## non-crystalline InGaZnO4 formed by cooling at 270 kelvin per picosecond, O atom (bonded to 1 In and 3 Zn; to 1 In, 1 Ga and 2 Zn without the defect; 2.29 Å from the defect) at an O vacancy (charge 0; the missing O was bonded to 1 In, 1 Ga and 2 Zn; nearest metals Zn at 1.7 Å, Zn at 1.7 Å, Ga at 1.7 Å, In at 2.4 Å and In at 3.4 Å)
HSE06 on r2SCAN geometries results
remark: such values missed their lab check; a learned potential made the glass; includes a lasting rearrangement of the glass
electric quadrupole coupling constant C_Q of the O-17 nucleus: 3.79 MHz